First-principles data

Substitutional Os on the Hf site in monoclinic hafnium dioxide (space group P2_1/c) (charge -2, atom: Hf with 7 O at 1.96 to 2.27 Å, 3.9 Å from the defect) was studied in r²SCAN ΔSCF (remark: such values missed their lab check, which had only other elements; the frozen core may make Hf's shifts 10 to 20% too large), where its Hf 4f core-level binding energy shift from the defect-free crystal equals -0.92 eV, its initial-state Hf 4f binding-energy shift with respect to the pristine crystal equals -0.63 eV and its core-hole screening component of the hafnium 4f XPS chemical shift vs. the defect-free crystal equals -0.29 eV.

Within RPBE//rev-vdW-DF2, H2O adsorbed on Si-terminated NiSi2(111) precovered with 15.6 Si per nm² (1.15 nm² cell) (remark: the same calculation in rev-vdW-DF2 missed its lab check on clean surfaces) is found to have a binding energy to the surface (negative if bound) of 0.06 eV.

gaseous SnFCl (name: chlorofluorotin) was studied in binary-encounter-Bethe (BEB) theory on G0W0 levels//ωB97X-D3(BJ) (remark: not checked against measurements), where its electron collisional ionisation rate coefficient in a Maxwellian plasma with kT_e = 2 eV equals 1.8e-16 m³/s, its electron collisional ionisation rate coefficient in a Maxwellian plasma with kT_e = 3 eV equals 1.7e-15 m³/s, its electron collisional ionisation rate coefficient in a Maxwellian plasma with kT_e = 5 eV equals 1.1e-14 m³/s and its electron collisional ionisation rate coefficient in a Maxwellian plasma with kT_e = 10 eV equals 6e-14 m³/s.

Within PBE0-D3(BJ)//ωB97X-D3(BJ), the gas-phase dissociative electron attachment e⁻ + CrO2(OH)(OiPr) → CrO2(OiPr)⁻ + OH (remark: not checked against measurements; the double hybrid and the other functionals disagree) is found to have a thermochemical threshold at 0 K of 0.73 eV.

Within r²SCAN + T-matrix and Boltzmann transport, substitutional S on the Sb site in gallium(III) antimonide (q = +1, without phonon-carrier scattering) (remark: this method missed its lab check on dopants that give free carriers; the defect's scattering is probably a little low) is found to have a lattice thermal conductivity at 300 K for a defect concentration of 1 × 10¹⁷ cm⁻³ of 36.2 W m⁻¹ K⁻¹, a lattice thermal conductivity κL (300 K, 1e18 defects/cm³) of 36.1 W m⁻¹ K⁻¹, a lattice thermal conductivity (LTC) with 1 × 10^19 defects/cm^3 at T = 300 K of 34.6 W m⁻¹ K⁻¹, a κph (T = 300 K, N_def = 1 × 10²⁰ cm⁻³) of 25.9 W m⁻¹ K⁻¹ and a phonon thermal conductivity at 300 K and a defect density of 1 × 10²¹ cm⁻³ of 11.0 W m⁻¹ K⁻¹.

Within ωB97M-V/C-PCM//B3LYP-D4, the aqueous cleavage of the Si-Si bond of Si(OH)3-SiH2PH2 (a cluster model of phosphorus-doped silicon) by HF (extra explicit waters: 3, etchant: 1 M, mechanism: associative) (remark: this method missed its lab check) is found to have a free energy of the product complex with respect to the isolated reactants at 25 °C of -114.6 kJ/mol.

Within HSE06-D3(BJ)//r²SCAN+rVV10, a neutral Te atom on Si's site in clean Si(001)-2×1 with +1.5% in-plane biaxial strain (2.44 nm² surface cell) (remark: r2SCAN+rVV10 missed its lab check; includes a rearrangement of the surface; its electronic state is in doubt; may include the trapping of the dopant's carrier) is found to have an E_seg(9→1), top layer, negative = favourable of -3.31 eV and a fourth-layer segregation energy under a dimer row, referenced to the ninth layer, negative if favourable of -1.46 eV.

atomic H adsorbed on Al-terminated RuAl(100) precovered with 16.7 H per nm² (1.07 nm² cell) was studied in rev-vdW-DF2 (remark: this method missed its lab check on clean surfaces; the layer rearranges into a higher form than its reference, and a lower one may exist), where its ΔEf (vs. H2(g)) equals -0.27 eV and its change in adsorption energy relative to the clean surface (positive = weaker binding) equals -0.07 eV.

Ru(PF3)2 adsorbed on Ru/Si-terminated CsCl-type RuSi(110) precovered with 6.2 P per nm² (surface cell area 0.97 nm²) was studied in RPBE//rev-vdW-DF2 (remark: the same calculation in rev-vdW-DF2 missed its lab check on clean surfaces; the surface itself rearranges; the layer rearranges into a higher form than its reference, and a lower one may exist), where its formation energy ΔEf with respect to solid ruthenium and gaseous HF, PH3 and H2 equals -2.85 eV and its change in adsorption energy relative to the clean surface (positive = weaker binding) equals -0.06 eV.

The La-Ge pair (La_Zr–Ge_Zr) in m-zirconium oxide (charge 0, spin 1/2, about C1 symmetry, nucleus: Zr with 7 O at 2.02 to 2.37 Å, 2.13 Å from the atom with the most spin) was studied in PBEsol on HSE06 geometries (remark: a lower, rearranged state exists), where its e²qQ/h (⁹¹Zr) equals -42.1 MHz and its ∫(ρ↑ − ρ↓) dV over the atom's Voronoi cell equals -0.012 electrons.

the C_Si–H complex near the interface between SiO2 and the polar faces of 4H-SiC (3.8 Å deep in 4H-SiC, interface 2, C-face (000-1) 4H-SiC/SiO2) was studied in r2SCAN meta-GGA (remark: one site in one model; the passivant doesn't stay bonded at the defect; this method missed its lab check), where its C–H separation at charge state 0 equals 1.098 Å, its harmonic C-H stretch wavenumber, charge state 0 equals 2849 1/cm, its C-H stretch wavenumber with anharmonic correction, charge 0 equals 2597 1/cm, its harmonic C-D stretch wavenumber at charge state 0 equals 2092 1/cm and its anharmonic C–D stretching-mode wavenumber (q = 0) equals 1960 1/cm.

A Zn atom (bonded to 3 O and 1 H; to 4 O without the defect; 1.67 Å from the defect) at an O vacancy holding one H (charge +1; as H on metal; the missing O was bonded to 2 Ga and 1 Zn; nearest metals Ga at 1.5 Å, Ga at 2.1 Å, Zn at 2.3 Å, Ga at 3.3 Å and Ga at 3.4 Å) in amorphous ternary oxide containing gallium and zinc in a mole ratio of 1 to 1 was studied in LAK on r²SCAN geometries (remark: such values missed their lab check; a learned potential made the glass), where its ⁶⁷Zn NMR quadrupolar coupling parameter C_Q equals -23.6 MHz.

Within PBEsol + SOC + Landauer transport, H at the Σ7(321)[-111] symmetric tilt GB in bcc W (interstitial solute, N/A = 2.66 nm⁻²) (remark: the same calculation in r2SCAN missed its lab check on pure metals' clean boundaries; may not be converged) is found to have a ΔγGB (specific resistance change from the clean GB) of 0 fΩ m², a RA product of 1.28 fΩ m², an average probability of electron reflection of 49.8 % and a Landauer conductance per unit cross-sectional area of 0.3893 ×10¹⁵ S/m².

Within HSE06 hybrid DFT, the N-Ge pair (N_O–Ge_Al) in α-aluminium oxide (space group R-3c) (charge -1, spin 1/2, about C1 symmetry, nucleus: Ge with 1 N at 1.79 Å and 4 O at 1.98 to 2.21 Å, part of the defect and with the most spin) (remark: this charge is never the stable one) is found to have a ⁷³Ge quadrupolar coupling constant of 111 MHz, a ηQ of 0.14, a ∫(ρ↑ − ρ↓) dV over the atom's Voronoi cell of 0.427 electrons, a s contribution to the site's PAW-sphere spin magnetisation of 0.344 electrons and an atomic p spin population ρp (PAW sphere) of 0.101 electrons.

Within r²SCAN+rVV10 on rev-vdW-DF2 geometries, an ordered monolayer of the carboxylic acid C12H24O3 (R-COOH → RCOO* + ½ H2, R = 11-hydroxyundecyl) on bare Ir(111) (5.24 molecules per nm², 1 per cell) (remark: not checked against measurements; a thicker slab probably binds a little more strongly) is found to have an energy of reaction per attached molecule starting from the unfunctionalised substrate and the gas (negative if downhill) of -1.81 eV.

Within DFT (PBEsol), diffusion of the interstitial O along the coincidence interface of Si-terminated NiSi2(111) with N-terminated TiN(111) (surface cell ratio 7:12, misorientation 10.9°, ε1 = -2.8% and ε2 = -2.8% in TiN) (remark: the same calculation in r2SCAN missed its lab check; an idealized interface; some host atoms leave their sites in the lowest form) is found to have an energy of the defect at the boundary minus that of the same defect in bulk NiSi2 of -1.84 eV.